beta-Ga2O3 (C2/m), Ir on Ga's site, charge +1, spin 1/2, on the Ga site with 6 O at a mean 2.00 Å, about Cs symmetry, nucleus: Ga with 4 O at 1.82 to 1.88 Å, 3.37 Å from the atom with the most spin, mean of 2 alike by PBEsol on HSE06 geometries (remark: the sign means little, as η is near 1) -> quadrupole coupling eQVzz/h of ⁶⁹Ga -20.9 MHz
AlN, S–vacancy defect pair (S_{N}–V_{N}), in its lowest form at each charge by DD-r²SCAN (remark: not checked against measurements) -> lowest principal value of the elastic dipole (positive if it expands the crystal) (charge +1, Fermi level at the valence band top) 9.2 eV, middle principal value of the elastic dipole (positive if it expands the crystal) (charge +1, Fermi level at the valence band top) 15.0 eV, highest principal value of the elastic dipole (positive if it expands the crystal) (charge +1, Fermi level at the valence band top) 23.8 eV